Relaxed structures from a DFT study of these cases:
- interstitial O in TaB2 (P6/mmm)
- a neutral B vacancy in TaB2 (P6/mmm)
- O trapped at a vacancy of B in TaB2 (P6/mmm)
- a neutral Ta vacancy in TaB2 (P6/mmm)
- O trapped at a vacancy of Ta in TaB2 (P6/mmm)
- O migration by the interstitial mechanism in TaB2 (P6/mmm)

They can include metastable forms, forms that only their symmetry keeps from distorting, and reference structures, such as a clean host or a free molecule. Many lattices were held, and may come from another functional. Learned potentials proposed many of the starting structures, and made any amorphous part.

A supercell (127 B, 1 O and 64 Ta atoms), relaxed in r2SCAN:
192
Lattice="6.1875 -10.7171 0 -6.1875 -10.7171 0 0 0 -13.2325" pbc="T T T"
Ta -4.598 -13.431 -13.228
Ta -1.541 -13.393 -13.227
Ta 3.059 -10.692 -13.22
Ta -1.551 -8.039 -13.225
Ta 4.639 -8.035 -13.223
Ta 0.004 -5.371 -13.228
Ta -6.124 -10.627 -13.093
Ta -1.585 -2.786 -13.093
B 0.007 -17.845 -11.573
B -1.545 -16.962 -11.579
B 1.548 -16.97 -11.574
B -1.548 -15.183 -11.582
B 1.539 -15.194 -11.569
B -3.101 -14.289 -11.604
B -0.001 -14.296 -11.58
B -3.091 -12.498 -11.578
B 0.001 -12.505 -11.575
B 3.082 -12.508 -11.566
B -4.625 -11.613 -11.568
B -1.544 -11.606 -11.578
B 1.541 -11.611 -11.575
B 4.64 -11.611 -11.601
B -4.625 -9.8 -11.557
B -1.542 -9.819 -11.578
B 1.54 -9.817 -11.57
B 4.638 -9.808 -11.566
B -3.092 -8.921 -11.569
B 0.002 -8.93 -11.577
B 3.09 -8.921 -11.573
B 0.002 -7.152 -11.577
B -3.1 -7.141 -11.575
B 3.091 -7.141 -11.576
B -1.552 -6.263 -11.569
B 1.547 -6.26 -11.578
B -1.557 -4.493 -11.553
B 1.546 -4.475 -11.575
B 0.012 -3.588 -11.566
B 0.008 -1.792 -11.599
B 0.013 -19.613 -11.546
B 3.072 -14.318 -11.549
Ta 0.002 -21.425 -9.956
Ta -1.548 -2.686 -9.953
Ta -1.55 -18.745 -9.923
Ta -3.094 -16.069 -9.916
Ta -0.003 -16.074 -9.89
Ta -1.549 -13.396 -9.939
Ta 1.542 -13.398 -9.913
Ta -3.091 -10.715 -9.922
Ta -0.003 -10.714 -9.919
Ta 3.09 -10.714 -9.94
Ta -4.636 -8.029 -9.885
Ta -1.548 -8.04 -9.914
Ta 1.545 -8.037 -9.9
Ta -3.098 -5.365 -9.886
Ta 0 -5.366 -9.918
Ta 1.547 -2.679 -9.917
B -0.006 -19.66 -8.265
B -0.006 -17.865 -8.268
B -1.553 -16.968 -8.269
B 1.544 -16.968 -8.263
B -1.551 -15.176 -8.272
B 1.547 -15.174 -8.267
B -3.096 -14.284 -8.269
B -0.007 -14.285 -8.271
B 3.099 -14.279 -8.265
B -3.096 -12.501 -8.269
B -0.007 -12.502 -8.271
B 3.1 -12.501 -8.273
B -4.649 -11.608 -8.271
B -1.551 -11.611 -8.271
B 1.547 -11.611 -8.274
B 4.643 -11.611 -8.275
B -4.648 -9.832 -8.267
B -1.548 -9.825 -8.274
B 1.548 -9.826 -8.275
B 4.643 -9.829 -8.274
B -3.094 -8.934 -8.267
B -0.005 -8.93 -8.272
B 3.097 -8.934 -8.272
B -3.09 -7.145 -8.261
B -0.003 -7.142 -8.273
B 3.093 -7.14 -8.272
B -1.546 -6.249 -8.268
B 1.545 -6.246 -8.269
B -1.545 -4.454 -8.265
B 1.542 -4.459 -8.267
B -0.007 -3.566 -8.27
B -0.007 -1.781 -8.271
Ta 0 -21.43 -6.592
Ta 1.543 -18.754 -6.635
Ta -1.55 -18.742 -6.614
Ta -3.095 -16.066 -6.622
Ta -0.005 -16.071 -6.642
Ta -1.553 -13.397 -6.603
Ta 1.54 -13.397 -6.624
Ta 4.639 -13.397 -6.589
Ta -3.091 -10.715 -6.617
Ta -0.002 -10.714 -6.625
Ta 3.093 -10.715 -6.615
Ta -1.547 -8.039 -6.623
Ta 1.542 -8.036 -6.641
Ta -3.093 -5.357 -6.63
Ta -0.001 -5.365 -6.615
Ta 1.54 -2.676 -6.624
B 0.006 -19.642 -4.97
B 0.002 -17.852 -4.964
B -1.547 -16.959 -4.965
B 1.544 -16.968 -4.961
B -1.554 -15.18 -4.957
B 1.542 -15.187 -4.964
B -0.006 -14.296 -4.968
B 3.092 -14.297 -4.97
B -3.099 -12.497 -4.959
B -0.004 -12.505 -4.969
B 3.077 -12.495 -4.978
B -4.635 -11.609 -4.96
B -1.549 -11.607 -4.971
B 1.53 -11.608 -4.984
B 4.629 -11.603 -4.981
B -4.63 -9.812 -4.975
B -1.543 -9.817 -4.976
B 1.537 -9.816 -4.978
B 4.626 -9.81 -4.98
B -3.093 -8.923 -4.971
B -0.001 -8.927 -4.973
B 3.081 -8.914 -4.984
B 0 -7.151 -4.976
B -3.099 -7.141 -4.964
B 3.088 -7.136 -4.968
B -1.553 -6.26 -4.968
B 1.545 -6.253 -4.969
B -1.55 -4.481 -4.976
B 1.542 -4.467 -4.959
B 0.004 -3.58 -4.959
B -3.114 -14.281 -4.939
B 0.001 -1.788 -4.929
Ta 0.01 -21.381 -3.421
Ta 4.598 -13.434 -3.424
Ta 3.05 -10.689 -3.398
Ta -0.003 -16.073 -3.295
Ta -1.547 -13.395 -3.321
Ta 1.535 -13.398 -3.315
Ta -3.079 -10.704 -3.323
Ta -0.007 -10.716 -3.324
Ta -4.637 -8.037 -3.284
Ta -1.546 -8.038 -3.325
Ta 1.541 -8.034 -3.302
Ta 4.633 -8.03 -3.328
Ta -3.094 -5.359 -3.289
Ta -0.003 -5.376 -3.329
Ta 3.092 -5.358 -3.302
Ta 1.533 -2.672 -3.261
B 4.506 -11.532 -1.766
B -0.012 -19.674 -1.665
B -0.004 -17.872 -1.661
B -1.546 -16.973 -1.654
B 1.552 -16.971 -1.653
B -1.547 -15.179 -1.657
B 1.555 -15.174 -1.66
B -3.092 -14.286 -1.657
B 0.002 -14.284 -1.653
B 3.113 -14.265 -1.664
B -3.074 -12.497 -1.653
B 0 -12.504 -1.659
B 3.063 -12.487 -1.68
B -4.551 -11.586 -1.708
B -1.531 -11.607 -1.661
B 1.532 -11.606 -1.667
B -4.655 -9.856 -1.661
B -1.549 -9.826 -1.658
B 1.547 -9.828 -1.672
B 4.613 -9.806 -1.677
B -3.093 -8.93 -1.659
B -0.004 -8.934 -1.659
B 3.086 -8.922 -1.667
B -3.096 -7.144 -1.656
B -0.004 -7.143 -1.657
B 3.097 -7.147 -1.659
B -1.551 -6.255 -1.657
B 1.551 -6.267 -1.659
B 1.55 -4.484 -1.656
B -1.529 -4.438 -1.662
B 0.022 -3.666 -1.703
O -0.638 -1.42 -1.067
Ta 0.005 -16.076 -0.016
Ta 1.545 -13.397 -0.001
Ta -3.083 -10.716 -0.009
Ta 0.003 -10.719 0
Ta -4.646 -8.05 -0.027
Ta 1.548 -8.043 -0.018
Ta -3.088 -5.351 -0.017
Ta 3.094 -5.366 -0.015

A supercell (128 B, 1 O and 63 Ta atoms), relaxed in r2SCAN:
192
Lattice="6.1875 -10.7171 0 -6.1875 -10.7171 0 0 0 -13.2325" pbc="T T T"
Ta 1.53 -18.766 -13.231
Ta 0.001 -16.069 -13.228
Ta -1.554 -13.39 -13.226
Ta -3.141 -10.717 -13.216
Ta -1.554 -8.043 -13.226
Ta 0.001 -5.365 -13.228
Ta 1.53 -2.667 -13.231
O 4.966 -10.717 -12.55
B 0.017 -17.823 -11.561
B -1.541 -16.959 -11.561
B 1.558 -16.953 -11.569
B -1.547 -15.171 -11.578
B 1.556 -15.172 -11.581
B -3.096 -14.284 -11.57
B 0.007 -14.278 -11.583
B 3.102 -14.294 -11.571
B -3.109 -12.493 -11.571
B 0.01 -12.493 -11.582
B 3.131 -12.5 -11.599
B 4.736 -11.754 -11.579
B -4.69 -11.599 -11.609
B -1.545 -11.604 -11.577
B 1.573 -11.601 -11.593
B -4.69 -9.835 -11.61
B -1.545 -9.829 -11.577
B 1.573 -9.832 -11.593
B 4.736 -9.679 -11.58
B -3.109 -8.941 -11.57
B 0.01 -8.941 -11.582
B 3.132 -8.933 -11.598
B 0.007 -7.155 -11.583
B -3.096 -7.149 -11.57
B 3.102 -7.14 -11.571
B -1.547 -6.262 -11.578
B 1.556 -6.261 -11.581
B -1.541 -4.475 -11.561
B 1.558 -4.48 -11.569
B 0.017 -3.611 -11.561
B 0.042 -19.568 -11.53
B 0.042 -1.865 -11.53
Ta -1.535 -18.698 -9.851
Ta -3.086 -16.07 -9.912
Ta 0.015 -16.058 -9.924
Ta -4.627 -13.41 -9.896
Ta -1.541 -13.391 -9.93
Ta 1.566 -13.389 -9.935
Ta -6.155 -10.717 -9.854
Ta -3.074 -10.717 -9.915
Ta 0.024 -10.717 -9.918
Ta 3.147 -10.717 -9.919
Ta -4.626 -8.023 -9.896
Ta -1.541 -8.043 -9.93
Ta 1.566 -8.045 -9.935
Ta -3.086 -5.363 -9.912
Ta 0.015 -5.375 -9.924
Ta -1.534 -2.736 -9.851
B 0.013 -19.639 -8.258
B 0.015 -17.847 -8.257
B -1.541 -16.961 -8.261
B 1.556 -16.962 -8.26
B -1.538 -15.174 -8.264
B 1.553 -15.175 -8.266
B -3.081 -14.292 -8.259
B 0.008 -14.283 -8.266
B 3.095 -14.298 -8.256
B -3.083 -12.504 -8.267
B 0.008 -12.499 -8.274
B 3.103 -12.507 -8.276
B -4.627 -11.612 -8.257
B -1.538 -11.612 -8.271
B 1.557 -11.611 -8.276
B 4.654 -11.615 -8.262
B -4.627 -9.821 -8.257
B -1.538 -9.822 -8.271
B 1.556 -9.823 -8.276
B 4.653 -9.819 -8.262
B -3.083 -8.929 -8.267
B 0.009 -8.934 -8.274
B 3.103 -8.926 -8.276
B 0.009 -7.151 -8.266
B -3.081 -7.141 -8.259
B 3.095 -7.135 -8.256
B -1.537 -6.26 -8.264
B 1.553 -6.259 -8.266
B -1.541 -4.473 -8.261
B 1.557 -4.471 -8.26
B 0.015 -3.587 -8.257
B 0.013 -1.794 -8.258
Ta -1.542 -18.749 -6.623
Ta -3.087 -16.075 -6.61
Ta 0.002 -16.072 -6.604
Ta -4.633 -13.402 -6.615
Ta -1.541 -13.397 -6.604
Ta 1.548 -13.397 -6.606
Ta -6.183 -10.717 -6.612
Ta -3.093 -10.717 -6.61
Ta 0.001 -10.717 -6.625
Ta 3.095 -10.717 -6.64
Ta -4.633 -8.031 -6.615
Ta -1.541 -8.037 -6.605
Ta 1.548 -8.037 -6.607
Ta -3.087 -5.358 -6.61
Ta 0.002 -5.362 -6.603
Ta -1.541 -2.684 -6.623
B -0.003 -19.646 -4.959
B -0.002 -17.861 -4.958
B -1.547 -16.968 -4.966
B 1.547 -16.972 -4.961
B -1.55 -15.179 -4.959
B 1.548 -15.181 -4.961
B -3.098 -14.286 -4.96
B -0.003 -14.286 -4.964
B 3.096 -14.291 -4.966
B -3.096 -12.501 -4.955
B -0.005 -12.498 -4.964
B 3.093 -12.502 -4.967
B -4.644 -11.609 -4.959
B -1.551 -11.607 -4.963
B 1.543 -11.608 -4.972
B 4.637 -11.611 -4.967
B -4.644 -9.824 -4.959
B -1.551 -9.826 -4.963
B 1.543 -9.825 -4.972
B 4.637 -9.823 -4.967
B -3.096 -8.933 -4.956
B -0.005 -8.936 -4.964
B 3.093 -8.932 -4.967
B -3.098 -7.147 -4.96
B -0.003 -7.147 -4.964
B 3.096 -7.143 -4.966
B -1.55 -6.255 -4.959
B 1.548 -6.253 -4.961
B -1.547 -4.466 -4.966
B 1.547 -4.462 -4.961
B -0.002 -3.572 -4.958
B -0.003 -1.787 -4.959
Ta 1.543 -18.752 -3.312
Ta -0.005 -16.079 -3.32
Ta -1.56 -13.392 -3.314
Ta 1.539 -13.397 -3.324
Ta 4.631 -13.409 -3.313
Ta -3.101 -10.717 -3.314
Ta -0.014 -10.717 -3.321
Ta 3.075 -10.717 -3.332
Ta 6.185 -10.717 -3.309
Ta -1.56 -8.042 -3.314
Ta 1.539 -8.036 -3.324
Ta 4.631 -8.025 -3.313
Ta -3.096 -5.362 -3.317
Ta -0.005 -5.355 -3.32
Ta 3.092 -5.354 -3.317
Ta 1.542 -2.681 -3.312
B -0.001 -17.865 -1.665
B -1.547 -16.951 -1.673
B 1.539 -16.971 -1.661
B -1.553 -15.174 -1.654
B 1.539 -15.184 -1.662
B -3.101 -14.282 -1.66
B -0.008 -14.288 -1.659
B 3.081 -14.299 -1.678
B -3.122 -12.492 -1.651
B -0.016 -12.506 -1.664
B 3.091 -12.517 -1.689
B -1.57 -11.608 -1.658
B 1.528 -11.613 -1.678
B 4.634 -11.614 -1.681
B -1.57 -9.825 -1.658
B 1.528 -9.821 -1.678
B 4.634 -9.819 -1.681
B -3.121 -8.941 -1.651
B -0.015 -8.927 -1.664
B 3.092 -8.916 -1.689
B -3.1 -7.152 -1.66
B -0.008 -7.146 -1.659
B 3.08 -7.135 -1.678
B -1.553 -6.26 -1.654
B 1.539 -6.249 -1.662
B -1.547 -4.482 -1.673
B 1.539 -4.462 -1.661
B -0.001 -3.569 -1.665
B -0.025 -19.683 -1.593
B -4.692 -11.593 -1.599
B -4.692 -9.84 -1.599
B -0.025 -1.751 -1.593
Ta 3.03 -10.717 -0.155
Ta -1.557 -18.672 -0.039
Ta 3.087 -16.084 -0.01
Ta 1.552 -13.396 -0.006
Ta -0.027 -10.717 -0.027
Ta 1.552 -8.039 -0.006
Ta 3.087 -5.35 -0.01
Ta -1.557 -2.762 -0.039
